| formula | case | functional | remark | kinetic energy of the reflected Ar [eV] | share of its energy that the reflected Ar keeps [%] |
|---|---|---|---|---|---|
| reconstructed amorphous SiO2 with OH | one impact of a neutral 25 eV Ar atom, incident along the normal, on a line that passes 1.06 Å from O 2.2 Å below the top and 1.50 Å from Si 2.4 Å below the top, slab at 0 K | r2SCAN molecular dynamics | not checked against measurements; the total energy wasn't well conserved; one trajectory, not a mean; a learned potential made the glass | 2.89 | 11.6 |
| bare MgO(100) | one impact of a neutral 15 eV Ar atom, incident along the normal, aimed at a point 0.1 Å from the middle of the widest gap between the top atoms, on a line that passes 1.40 Å from O at the top and 1.45 Å from Mg at the top, slab at 0 K | r2SCAN molecular dynamics | not checked against measurements; the total energy wasn't well conserved; one trajectory, not a mean | 5.04 | 33.6 |